We ran r2SCAN on r2SCAN+rVV10 geometries on a surface Si atom (bonded to 4 O, and to N of the adsorbate; 1.5 Å below the adsorbate-free surface's top heavy atom) beside intact adsorbed benzotriazole on SiO₂ (amorphous, dried, strained and exposed Si, free OH: 1.4/nm²) (coverage 0.69 × 10¹⁴ cm⁻²) (remark: one small patch, and a learned potential made the glass; the surface is metastable, as it has a lower form) and found that its Bader charge of Si (ground state) is 3.21 e and its Bader charge of Si (with the core hole, counting its charge) is 3.31 e.

When an O atom (neighbours Ga at 1.82 Å (which has 4 O), In at 2.14 Å (5 O), In at 2.20 Å (6 O)) in a-InGaZnO₄ (cooling rate 270 K/ps) (melt-quench model no. 4, without defects) is calculated with LAK ΔSCF on r2SCAN geometries (remark: not checked against measurements; a learned potential made the glass), the core-level O 1s binding-energy shift (relative to its element's mean in the defect-free film) is -0.43 eV.